First-principles data

* zircon-type samarium orthoarsenate, p-type carriers: r2SCAN with spin–orbit coupling Seebeck coefficient at 900 K and a carrier concentration of 1e+18 cm⁻³ 877 μV/K, Seebeck coefficient at 900 K and a carrier concentration of 1e+19 cm⁻³ 678 μV/K, Seebeck coefficient at 900 K and a carrier concentration of 1e+20 cm⁻³ 480 μV/K, Seebeck coefficient at 900 K and a carrier concentration of 1e+21 cm⁻³ 282 μV/K
* alpha-Ce(SO4)2·4H2O, mobile electrons: HSE06 with spin–orbit coupling (remark: The electrons are so heavy that they may hop rather than move in bands, which the calculation assumes) Seebeck coefficient at 900 K and a carrier concentration of 1e+18 cm⁻³ -895 μV/K, Seebeck coefficient at 900 K and a carrier concentration of 1e+19 cm⁻³ -697 μV/K, Seebeck coefficient at 900 K and a carrier concentration of 1e+20 cm⁻³ -498 μV/K, Seebeck coefficient at 900 K and a carrier concentration of 1e+21 cm⁻³ -297 μV/K
* M-diniobium pentoxide (space group No. 139), p-type carriers: r2SCAN with spin–orbit coupling (remark: The holes are so heavy that they may hop rather than move in bands, which the calculation assumes) Seebeck coefficient at 900 K and a carrier concentration of 1e+18 cm⁻³ 829 μV/K, Seebeck coefficient at 900 K and a carrier concentration of 1e+19 cm⁻³ 631 μV/K, Seebeck coefficient at 900 K and a carrier concentration of 1e+20 cm⁻³ 432 μV/K, Seebeck coefficient at 900 K and a carrier concentration of 1e+21 cm⁻³ 229 μV/K
* KBe2(BO3)F2 (space group R32), holes: r2SCAN with spin–orbit coupling Seebeck coefficient at 900 K and a carrier concentration of 1e+18 cm⁻³ 840 μV/K, Seebeck coefficient at 900 K and a carrier concentration of 1e+19 cm⁻³ 642 μV/K, Seebeck coefficient at 900 K and a carrier concentration of 1e+20 cm⁻³ 444 μV/K, Seebeck coefficient at 900 K and a carrier concentration of 1e+21 cm⁻³ 248 μV/K
* Sr2SnF8 (space group No. 12), mobile electrons: HSE06 with spin–orbit coupling Seebeck coefficient at 900 K and a carrier concentration of 1e+18 cm⁻³ -597 μV/K, Seebeck coefficient at 900 K and a carrier concentration of 1e+19 cm⁻³ -400 μV/K, Seebeck coefficient at 900 K and a carrier concentration of 1e+20 cm⁻³ -210 μV/K, Seebeck coefficient at 900 K and a carrier concentration of 1e+21 cm⁻³ -66 μV/K
* Na3H5Se4O16 (space group P-1), holes: r2SCAN with spin–orbit coupling (remark: The holes are so heavy that they may hop rather than move in bands, which the calculation assumes) Seebeck coefficient at 900 K and a carrier concentration of 1e+18 cm⁻³ 885 μV/K, Seebeck coefficient at 900 K and a carrier concentration of 1e+19 cm⁻³ 687 μV/K, Seebeck coefficient at 900 K and a carrier concentration of 1e+20 cm⁻³ 489 μV/K, Seebeck coefficient at 900 K and a carrier concentration of 1e+21 cm⁻³ 290 μV/K
* SrNbO2N (space group Ima2), electrons: HSE06 with spin–orbit coupling Seebeck coefficient at 900 K and a carrier concentration of 1e+18 cm⁻³ -611 μV/K, Seebeck coefficient at 900 K and a carrier concentration of 1e+19 cm⁻³ -415 μV/K, Seebeck coefficient at 900 K and a carrier concentration of 1e+20 cm⁻³ -236 μV/K, Seebeck coefficient at 900 K and a carrier concentration of 1e+21 cm⁻³ -132 μV/K
* orthorhombic perovskite YGaO3, mobile electrons: HSE06 with spin–orbit coupling Seebeck coefficient at 900 K and a carrier concentration of 1e+18 cm⁻³ -534 μV/K, Seebeck coefficient at 900 K and a carrier concentration of 1e+19 cm⁻³ -337 μV/K, Seebeck coefficient at 900 K and a carrier concentration of 1e+20 cm⁻³ -156 μV/K